First-principles data

Compound & Symmetry & Case & Method & Remark & Result & experiment \\
\hline
RuNiCuAl$_{3}$ & Amm2 & - & PET-OMat-S (machine-learned potential) & - & bulk modulus 157 GPa & - \\
Ba$_{2}$CuO$_{2}$Cl & R$\bar{3}$m & - & HSEsol & - & calculated band gap 3.9 eV & - \\
cubic K2PtBr6 & Fm-3m & +3.6% shear strain between [110] and [001] & PBE0@PBE & - & calculated band gap 2.8 eV & - \\
PtPd$_{3}$Si$_{4}$ & Pm & +1.2% isotropic strain within the (010) plane & DFT (r2SCAN) & - & lattice constant a 5.646 Å; lattice constant b 3.458 Å; lattice constant c 6.149 Å; density 8.668 g/cm³; mean distance to the nearest neighbour 2.442 Å; shortest distance from Si to its first shell of neighbours 2.426 Å & - \\
HfSi$_{2}$O$_{6}$ & C222 & +4.5% shear, axes [001] and [100] & DFT (PBE) & doubtful & hole mass (harmonic mean over directions) 1.972 m_e & - \\
PtNi$_{2}$ & Immm & - & DFT (PBEsol) & - & lattice constant a 2.635 Å; lattice constant b 3.558 Å; lattice constant c 7.733 Å; density 14.31 g/cm³; mean distance to the nearest neighbour 2.537 Å & - \\
K$_{4}$SbNbO$_{6}$ & P3 & - & DFT (PBE) & - & volume 18 Å³/atom & - \\
Al$_{4}$P$_{2}$AsSb & Pm & - & DFT (r2SCAN) & without LO-TO splitting & highest zone-center phonon frequency 421 cm-1 & - \\
Si$_{3}$Ge$_{3}$N$_{8}$ & R3 & uniaxially strained by +3% along [0001] & PBE+D3(BJ) & doubtful & hole mass (harmonic mean over directions) 1.326 m_e & - \\
ReRu & R$\bar{3}$m & - & RPBE & doubtful: it includes the strain energy of another functional's geometry & formation energy 0.1 eV/atom & - \\
cubic perovskite yttrium orthoaluminate & - & - & DFT (PBE) & - & lattice constant a 3.718 Å; density 5.294 g/cm³; mean distance to the nearest neighbour 2.013 Å & YAlO3 (orthorhombic, Pnma): density = 5.35 g/cm³ (single crystal, undoped) \\
zirconium ditelluride (ZrTe$_{2}$) & P$\bar{3}$m1 & +0.75% isotropic strain within the (0001) plane & optB88-vdW & - & density of states within about 0.2 eV of the Fermi level 0.279 states/eV per atom; mean Fermi velocity 3.952 10⁵ m/s; energy relative to the unstrained cell 0.998 meV/atom; mean in-plane stress, positive in tension 0.691 GPa & - \\
Ge$_{4}$SSe$_{2}$Te & Pm & uniaxially strained by -0.75% along [100] & rev-vdW-DF2 & - & volume 24 Å³/atom & - \\
KBaZrNbO$_{6}$ & F$\bar{4}$3m & +0.8% isotropic strain within the (001) plane & DFT (LDA) & - & calculated smallest direct gap 2.172 eV & - \\
SnSiGe$_{2}$ & R3m & uniaxially strained by +1.2% along [0001] & DFT (r2SCAN) & - & density of states within about 0.2 eV of the Fermi level 0.031 states/eV per atom & - \\
WMo$_{3}$ & Cmmm & uniaxially strained by -3% along [010] & DFT (r2SCAN) & - & lowest optical phonon at the zone centre (negative if imaginary) 98.15 cm⁻¹ & - \\